According to rev-vdW-DF2, the (112̄0) hexagonal Ga₅Ba surface (space group P6/mmm) (9.1-Å-thick slab) has a work function φ of 3.41 eV.
According to HSE03, the (001) cubic SnTa surface (space group P2₁3) (8.1-Å-thick slab) has a work function φ of 4.20 eV.
At the vdW-DF3-opt2 level, the (001) surface of Pd2Au3Sn2 (space group C2/m) (7.7 Å film) shows a work function φ of 4.66 eV.
According to DFT-HSE06, the (101) tetragonal Au₄PtY₅ surface (space group P4/mmm) (3.5-Å-thick slab) has a work function φ of 3.57 eV.